According to r2SCAN+D3(BJ), a freestanding sheet of InGaSeTe (two monolayers stacked with a 180° twist, tellurium above selenium) (remark: doubtful) has an ionization potential of 6.0 eV. According to PBE+D3(BJ), a sheet of MoSe2 (two layers, parallel, Se over Se) has an ionization potential of 5.3 eV. At the HSE06@PBE level, a freestanding sheet of GaS (bilayer, one layer rotated by 180°, S at the hollow site) shows an ionization potential of 6.5 eV. According to HSEsol, a sheet of BiAsSe2Te (two layers, turned 180°, Te over Bi) (remark: doubtful) has an ionization potential of 6.1 eV. According to LAK, a freestanding sheet of GaSe has an ionization potential of 6.2 eV. At the r2SCAN+rVV10 level, a freestanding sheet of BiSbSe3 (two monolayers stacked with a 180° twist, selenium above antimony) (remark: doubtful) shows an ionization potential of 5.5 eV. According to DFT (LDA), a freestanding sheet of MoTe2 (two monolayers stacked with a 180° twist, tellurium above molybdenum) has an ionization potential of 5.1 eV. According to PBE+D3(BJ), a freestanding sheet of GaTe (two monolayers stacked with a 180° twist, tellurium above gallium) has an ionization potential of 4.9 eV. At the PBE+D3(BJ) level, a freestanding sheet of BiSbSeTe2 (two monolayers in the same orientation, tellurium above tellurium) (remark: doubtful) shows an ionization potential of 4.9 eV. According to HSEsol, a freestanding sheet of PtSeTe (two monolayers stacked with a 180° twist, tellurium above selenium) (remark: doubtful) has an ionization potential of 6.0 eV. According to r2SCAN+D3(BJ), a freestanding sheet of BiSbS3 (two monolayers stacked with a 180° twist, sulfur above bismuth) (remark: doubtful) has an ionization potential of 6.1 eV. According to HSE06@PBE, a sheet of Sb2SeTe2 (two layers, turned 180°, Se over Te) (remark: doubtful) has an ionization potential of 4.5 eV. According to PBE+D3(BJ), a freestanding sheet of InS (two monolayers in the same orientation, sulfur above sulfur) has an ionization potential of 6.2 eV. According to DFT-PBE, a freestanding sheet of SnSb2Te4 has an ionization potential of 4.9 eV. According to r2SCAN+D3(BJ), a freestanding sheet of InGaSSe (2L, θ = 0°, S-over-hollow registry) (remark: doubtful) has an ionization potential of 5.5 eV. At the HSEsol level, a freestanding sheet of SnSSe (2L, θ = 180°, Se atop Se) (remark: doubtful) shows an ionization potential of 6.9 eV.